DFT results

HSE run on Mn0.5Pb0.5S (Fm-3m), randomly mixed alloy (remark: The cell didn't keep the structure that is given, since its atoms lie 0.36 Å (rms) from their sites, so its values are those of a distorted form) finished: theoretical electronic band gap = 1.70 eV
HSE run on ZrTe0.481Se1.519 (P-3m1), random alloy finished: theoretical electronic band gap = 0.63 eV
r²SCAN run on rhombohedral CdMgO2 (R-3m) finished: theoretical electronic band gap = 2.06 eV
HSE run on SrZr0.25Hf0.75O3 (I4/mcm), randomly mixed alloy (remark: The cell didn't keep the structure that is given, since the atoms of one kind of site moved 0.34 Å together, so its values are those of a distorted form) finished: theoretical electronic band gap = 5.64 eV
HSE run on Ni0.5Zn1.5P2O7 (C2/m), random alloy finished: theoretical electronic band gap = 5.23 eV
HSE run on BaMo0.5Sn0.5(PO4)2 (P-1), random alloy finished: theoretical electronic band gap = 2.08 eV
HSE run on Ru0.25Ta1.75O5 (C2/c), randomly mixed alloy finished: theoretical electronic band gap = 2.58 eV
HSE run on ZnO0.036Se0.964 (F-43m), randomly mixed alloy finished: theoretical electronic band gap = 2.17 eV